Mn3FeSb4 [Cmce], transition: Curie; PBE force theorem; θ_CW (magnetic force theorem): 506 K; magnon bandwidth W (force theorem): 198 meV